Simulation summary

With PBE, we obtain for the (100) face of Cd5Se4Te in I-4m2 (d_slab = 4.5 Å) an ionization potential of 5.5 eV.

With HSE06, we obtain for the (010) face of SnGeO4 in Cmmm (d_slab = 13.3 Å) an ionization potential of 8.6 eV.